DFT-r2SCAN gives the TaMo3B2C2(100) surface in Amm2, #38 (top layer TaMoBC, then Mo2BC) a work function φ of 4.11 eV.
r²SCAN+rVV10 with HSE06 band edges gives a N_Te center in Ag2GeTeS2 in Imm2, #44 (in the growth limit that most favours this defect) a defect formation energy ΔH_D,q (q = 0, E_F = E_V) of 3.19 eV and a defect formation energy ΔH_D,q (q = -1, E_F = E_V) of 3.22 eV.
DFT-r2SCAN predicts that the Y_Zr–Al_Si center in zircon (ZrSiO4) has an E(d = 4.68 Å) − E(nearest pair) for q = -2 (lowest found) of -0.25 eV.
DFT-r2SCAN predicts that the (010) face of ErCd3 intermetallic in Cmcm, #63 (top layer Cd, then Er) has an E_surf of 0.95 J/m².